Simulation summary

| Crystal | System | Functional | Remark | net Bader charge of the silicon atom under attack [e] | Partial charge (Bader) on the leaving O [e] | Partial charge (Bader) on the molecule's S [e] | net atomic charge of the transferred H from Bader analysis [e] |
|---|---|---|---|---|---|---|---|
| amorphous Si2N2O | reaction Si-O + H2S → Si-SH + H-O of one molecule with one Si-O bond, at one 1.64 Å bond picked as typical, with the attacked Si bonded to 1 O and 3 N, and the leaving O to 2 Si at an angle of 133° to the bond, in the product | r2SCAN+rVV10 | a learned potential made the glass; the attacked bond doesn't fully break | 3.04 | -1.52 | -0.66 | 0.66 |